Computed values

According to HSE06 on r2SCAN geometries, a Zn atom (bonded to 5 O; 2.55 Å from the defect) at interstitial H (charge +1; as a hydroxyl; nearest metals Zn at 2.4 Å, Zn at 2.5 Å, Zn at 2.5 Å, Zn at 2.6 Å and Zn at 2.6 Å) in amorphous In-Zn mixed oxide with a molar In-to-Zn ratio of 1:5 (remark: such values missed their lab check; a learned potential made the glass; includes a lasting rearrangement of the glass) has a ⁶⁷Zn quadrupole coupling constant (C_Q) of 22.3 MHz.
According to HSE06 on r2SCAN geometries, a Zn atom (bonded to 4 O and 1 H; to 4 O without the defect; 1.96 Å from the defect) at interstitial H (charge -1; as H on metal; nearest metals In at 1.8 Å, Zn at 2.0 Å, In at 2.6 Å, Ga at 3.0 Å and Ga at 3.2 Å) in amorphous In-Ga-Zn-O (In:Ga:Zn = 4:1:1) (remark: such values missed their lab check; a learned potential made the glass; usually not the lowest form at this charge) has a ⁶⁷Zn quadrupole coupling constant (C_Q) of 22.5 MHz.
According to LAK on r2SCAN geometries, a Zn atom (bonded to 4 O at 1.94 to 2.27 Å) in amorphous In-Zn mixed oxide with a molar In-to-Zn ratio of 1:2 (defect-free, quenched sample 3) (remark: such values missed their lab check; a learned potential made the glass) has a ⁶⁷Zn quadrupole coupling constant (C_Q) of 35.3 MHz.
At the HSE06 on r2SCAN geometries level, a Zn atom (bonded to 4 O; 3.87 Å from the defect) at interstitial H (charge -1; as a hydroxyl; nearest metals Zn at 2.4 Å, Zn at 2.5 Å, Zn at 2.6 Å, Zn at 2.6 Å and Ga at 3.2 Å) in amorphous Ga-Zn mixed oxide with a molar Ga-to-Zn ratio of 1:2 (remark: such values missed their lab check; a learned potential made the glass; metals trap two of the electrons, and in HSE06 such forms are almost never as stable as charge +1; includes a lasting rearrangement of the glass) shows a ⁶⁷Zn quadrupole coupling constant (C_Q) of 27.9 MHz.
According to r2SCAN, a Zn atom (bonded to 4 O and 1 H; to 4 O without the defect; 1.88 Å from the defect) at interstitial H (charge -1; as H on metal; nearest metals Zn at 1.6 Å, Zn at 1.9 Å, Zn at 2.7 Å, Ga at 2.9 Å and Zn at 3.3 Å) in amorphous In-Ga-Zn oxide (In:Ga:Zn = 1:3:6) (remark: such values missed their lab check; a learned potential made the glass; usually not the lowest form at this charge; includes a lasting rearrangement of the glass) has a ⁶⁷Zn quadrupole coupling constant (C_Q) of -18.8 MHz and an electric field gradient asymmetry parameter of 0.50.
At the r2SCAN level, a Zn atom (bonded to 4 O; 3.50 Å from the defect) at an O vacancy holding two H (charge 0; as two H on metals; the missing O was bonded to 2 Ga and 1 Zn; nearest metals Ga at 1.8 Å, Ga at 1.9 Å, Zn at 2.4 Å, Zn at 2.6 Å and Ga at 3.4 Å) in amorphous Ga-Zn mixed oxide with a molar Ga-to-Zn ratio of 1:1 (remark: such values missed their lab check; a learned potential made the glass; includes a lasting rearrangement of the glass) shows a ⁶⁷Zn quadrupole coupling constant (C_Q) of 14.0 MHz and an electric field gradient asymmetry parameter of 0.56.
According to r2SCAN, a Zn atom (bonded to 4 O; 2.27 Å from the defect) at an O vacancy holding one H (charge -1; as H on metal; the missing O was bonded to 2 In and 2 Zn; nearest metals Zn at 1.7 Å, In at 2.2 Å, Zn at 2.3 Å, In at 2.6 Å and Zn at 3.7 Å) in amorphous In-Ga-Zn-O (In:Ga:Zn = 3:1:1) (remark: such values missed their lab check; a learned potential made the glass; it may ionize in a larger cell; metals trap two of the electrons, and in HSE06 such forms are almost never as stable as charge +1) has a ⁶⁷Zn quadrupole coupling constant (C_Q) of -25.9 MHz and an electric field gradient asymmetry parameter of 0.77.
According to r2SCAN, a Zn atom (bonded to 4 O and 1 H; to 5 O without the defect; 1.96 Å from the defect) at interstitial H (charge -1; as H on metal; nearest metals In at 1.9 Å, Ga at 1.9 Å, Zn at 2.0 Å, Ga at 3.1 Å and Ga at 3.3 Å) in amorphous In-Ga-Zn-O (In:Ga:Zn = 1:3:2) (remark: such values missed their lab check; a learned potential made the glass; usually not the lowest form at this charge) has a ⁶⁷Zn quadrupole coupling constant (C_Q) of 18.6 MHz and an electric field gradient asymmetry parameter of 0.72.